GaMg$_{2}$SnSr$_{2}$ [#26] / LDA / atomic volume: 26.8 Å³ per atom
Co$_{8}$N [#225] / MACE-MPA-0 (machine-learned potential) / atomic volume: 10.3 Å³ per atom
BaRb$_{2}$Se$_{4}$Sn$_{2}$ [#12] / SevenNet-l3i5 (machine-learned potential) / atomic volume: 37.0 Å³ per atom
Fe5Ag3PtNi [Pmm2] / PET-OMat-S (machine-learned potential) / atomic volume: 14.0 Å³ per atom